Calculated properties

HSE06 run on tetragonal AcVO₃ in I4/mcm finished: net magnetic moment μ = 0.00 μ_B/atom
HSE06 run on triclinic NaCuHgHfO₄ in P1̄ finished: net magnetic moment μ = 0.00 μ_B/atom